First-principles data

trigonal CdHgS2 (space group P3m1); revPBE; theoretical Eg (direct): 0.327 eV